Computed values

a-InGaZnO4 cooled at a rate of 3 × 10¹² K/s, In atom (bonded to 6 O; 3.91 Å from the defect) at an O vacancy (charge +2; the missing O was bonded to 1 In, 1 Ga and 1 Zn; nearest metals Zn at 2.3 Å, Zn at 2.8 Å, Ga at 3.0 Å, Ga at 3.0 Å and In at 3.2 Å) by DFT (r2SCAN) (remark: not checked against measurements; a learned potential made the glass; without the cell's charged background, about 0.2 eV higher per unit of positive charge; with the core hole its sign may differ) → initial-state In 1s core-level shift (CLS) from the mean In binding energy in the defect-free film 0.36 eV, initial-state In 1s core-level binding energy shift relative to the same atom in the defect-free structure 0.28 eV